Task: estimate the PET-OMat-S+D3(BJ) (machine-learned potential) result for orthorhombic In2PSb (Pmn21, No. 31).
Answer: G_VRH 25.51 GPa, Young's modulus (Voigt–Reuss–Hill average) 65.37 GPa, highest Gamma-point phonon wavenumber of the calculated cell 306.3 1/cm, polycrystalline Poisson's ratio ν (Hill average) 0.281, Vickers hardness H_V from an empirical formula 3.852 GPa and polycrystalline P-wave velocity 3.976 km s⁻¹